Crystal & Space group & System & Method & Remark & Result \\
\hline
ZrTe$_2$ & P$\bar{3}$m1, #164 & at a pressure of 4 GPa & PBE+D3(BJ) & - & electronic density of states near the Fermi level (within about 0.2 eV) 0.370 states/eV per atom; average v$_F$ 5.825 10⁵ m/s; direction-averaged ω$_p$ 3.806 eV; basal-plane Drude plasma energy ħω_p 4.316 eV; unscreened plasma frequency along c 2.493 eV; bulk resistivity × MFP, directional mean 21.74 10⁻¹⁶ Ω m² \\
MoSiC$_2$ & P6$_3$mc, #186 & -1% axial strain in the [0001] direction & GGA-PBEsol & - & electronic density of states near the Fermi level (within about 0.2 eV) 0.443 states/eV per atom; energy relative to the unstrained structure 1.507 meV atom⁻¹; uniaxial normal stress (compression negative) -3.769 GPa \\
HfRuN$_2$ & P$\bar{6}$m2, #187 & - & GGA-PBEsol & - & electronic density of states near the Fermi level (within about 0.2 eV) 1.051 states/eV per atom; average v$_F$ 2.121 10⁵ m/s \\
W$_4$AlN$_5$ & I4/m, #87 & at a pressure of 3 GPa & r2SCAN meta-GGA & doubtful & electronic density of states near the Fermi level (within about 0.2 eV) 0.192 states/eV per atom \\
body-centered cubic Nb & - & biaxially strained by +0.75% in the (001) plane & r²SCAN+SOC & - & electronic density of states near the Fermi level (within about 0.2 eV) 1.455 states/eV per atom; average v$_F$ 5.748 10⁵ m/s; energy relative to the unstrained structure 1.363 meV atom⁻¹; direction-averaged in-plane stress σ$_{ip}$ (positive for tension) 1.508 GPa \\
Ru3Ni2 & P-3m1 & - & r2SCAN meta-GGA & - & electronic density of states near the Fermi level (within about 0.2 eV) 1.121 states/eV per atom \\
Pt$_7$Au & Fm$\bar{3}$m, #225 & - & GGA-PBEsol & - & electronic density of states near the Fermi level (within about 0.2 eV) 1.506 states/eV per atom; isotropic shear modulus μ (Hill approximation) 65.04 GPa; polycrystalline Young's modulus (Hill) 180.7 GPa; C$_{11}$ 327.4 GPa; C$_{12}$ 244.8 GPa; C$_{44}$ 88.20 GPa \\
Zr$_2$CoNiIn & Cmmm, #65 & biaxially strained by +1.5% in the (001) plane & GGA-PBE & - & electronic density of states near the Fermi level (within about 0.2 eV) 0.633 states/eV per atom \\
CoNi2Si6 & P-3m1 & +1.5% biaxial strain in the (0001) plane, other dimensions held & GGA-PBE & - & electronic density of states near the Fermi level (within about 0.2 eV) 0.216 states/eV per atom; energy relative to the unstrained structure 6.695 meV atom⁻¹; direction-averaged in-plane stress σ$_{ip}$ (positive for tension) 5.260 GPa \\
AuCdSn$_8$ & C222, #21 & - & GGA-PBEsol & doubtful & electronic density of states near the Fermi level (within about 0.2 eV) 0.348 states/eV per atom \\
HfGe2 & Cmcm & - & LDA (VWN) & - & electronic density of states near the Fermi level (within about 0.2 eV) 0.277 states/eV per atom \\
CoPt$_2$Cu & I$\bar{4}$m2, #119 & - & GGA-PBEsol & - & electronic density of states near the Fermi level (within about 0.2 eV) 1.034 states/eV per atom; average v$_F$ 2.637 10⁵ m/s; spin polarization around the Fermi energy -47.88 %; maximum atom-resolved spin moment 1.783 μB; direction-averaged ω$_p$ 4.711 eV; basal-plane Drude plasma energy ħω_p 4.995 eV \\
C15 ScCo$_2$ & - & - & r2SCAN meta-GGA & - & electronic density of states near the Fermi level (within about 0.2 eV) 0.968 states/eV per atom; spin polarization around the Fermi energy -59.05 %; maximum atom-resolved spin moment 1.526 μB \\
CoBN$_2$ & P$\bar{6}$m2, #187 & - & r²SCAN+rVV10 & - & electronic density of states near the Fermi level (within about 0.2 eV) 0.371 states/eV per atom; average v$_F$ 5.802 10⁵ m/s \\
Cu3Au-type PdAu$_3$ & - & - & r2SCAN meta-GGA & - & electronic density of states near the Fermi level (within about 0.2 eV) 0.287 states/eV per atom; average v$_F$ 9.257 10⁵ m/s; isotropic shear modulus μ (Hill approximation) 19.63 GPa; polycrystalline Young's modulus (Hill) 56.60 GPa; C$_{11}$ 174.3 GPa; C$_{12}$ 153.8 GPa \\
TaSTe & - & isolated sheet, strained +2% along both in-plane axes & GGA-PBE & - & electronic density of states near the Fermi level (within about 0.2 eV) 0.784 states/eV per atom; energy relative to the unstrained structure 7.646 meV atom⁻¹; mean normal membrane stress (tension positive) 1.732 N/m \\